When LaCuAl4Ge2 in R-3m is calculated with BEEF-vdW, the ΔE_f is -0.34 eV per atom.

When V2MoGe in Ama2 is calculated with DFT (LDA), the mean density of states in a window of roughly ±0.2 eV centred on E_F is 0.718 states/eV per atom.